Computed values

Crystal & Symmetry & System & experiment & Theory & Remark & Result \\
\hline
ω-Ta & - & - & - & LDA & - & density of states within about 0.2 eV of the Fermi energy 1.009 states/eV per atom; ⟨v$_F$⟩ 4.549 10⁵ m/s; C$_{11}$ 310.3 GPa; C$_{12}$ 184.8 GPa; C$_{13}$ 106.0 GPa; C$_{33}$ 448.1 GPa \\
Co2PtMn & Pmmm & - & - & LAK & not the ground state & calculated E$_{gap}$ 0.0 eV \\
HfSeS & #164 & biaxially strained by +3% in the (0001) plane, cell otherwise fixed & - & PBE+D3(BJ) & - & CBM effective mass 0.59 m0 \\
GaAl$_2$BAs$_4$ & #8 & - & - & LDA & doubtful: the gap is so narrow that the bands may be crossed or inverted & calculated smallest direct gap 0.539 eV \\
beta-Ge$_3$N$_4$ & - & - & - & r²SCAN & - & volume per atom 12 Å³/atom \\
anatase-type SnO$_2$ & - & - & SnO2 (P42/mnm): band gap = 3.6 eV (n-type) & LDA (VWN) & - & calculated smallest direct gap 1.470 eV \\
ZrSSe & #156 & - & - & rev-vdW-DF2 & - & bulk modulus K 35 GPa \\
Sc$_2$InN$_3$ & #164 & - & - & GGA-PBEsol & doubtful: it includes the strain energy of another functional's geometry & formation enthalpy -1.3 eV per atom \\